Computed values

## YPtF7 (P21/c)
r²SCAN results
bulk modulus B: 57 GPa

## Sn2P2S6 (Pc)
r²SCAN results
bulk modulus B: 15 GPa

## low-temperature orthorhombic La2NiO4
r²SCAN+U results
bulk modulus B: 141 GPa

## TiTa4 (R-3m)
r²SCAN results
bulk modulus B: 180 GPa

## Sc3Ru4Sb (R-3m)
r²SCAN results
bulk modulus B: 170 GPa

## Ca3Au4P2 (C2/m)
r²SCAN results
bulk modulus B: 75 GPa

## LaAuSb2 (I4/mmm)
r²SCAN+rVV10 results
bulk modulus B: 75 GPa

## LaMgGa3 (Cmcm)
r²SCAN results
bulk modulus B: 64 GPa

## CaYAgTe3 (P21/m)
r²SCAN+rVV10 results
bulk modulus B: 41 GPa

## Y2Pt5B (Cm)
r²SCAN results
bulk modulus B: 153 GPa

## Sc2MnRh5B2 (P4/mbm)
r²SCAN results
bulk modulus B: 199 GPa

## Li2Nd2Ge3 (Cmcm)
r²SCAN results
bulk modulus B: 66 GPa

## WO(AsO4) (C2/c)
r²SCAN+U results
bulk modulus B: 78 GPa

## ZnGa4Al5 (Pmmm)
r²SCAN results
bulk modulus B: 76 GPa

## Rh4PdAl5 (P4/mmm)
r²SCAN results
bulk modulus B: 204 GPa

## Na2FeIrO6 (Cm)
r²SCAN+U results
bulk modulus B: 135 GPa

## Ba2BeP2 (Ibam)
r²SCAN+rVV10 results
bulk modulus B: 44 GPa

## Sc3Mg2Ni2 (Cmmm)
r²SCAN results
bulk modulus B: 65 GPa

## Au2SbS2 (C2/m)
r²SCAN+rVV10 results
bulk modulus B: 33 GPa

## CaMg5Au2 (Immm)
r²SCAN results
bulk modulus B: 50 GPa

## Y3Pd4In2 (C2/m)
r²SCAN results
bulk modulus B: 88 GPa

## chalcopyrite CdSnSb2
r²SCAN+rVV10 results
bulk modulus B: 45 GPa

## SrPtZn2 (Cmcm)
r²SCAN results
bulk modulus B: 51 GPa

## C15 YbPt2
r²SCAN results
bulk modulus B: 163 GPa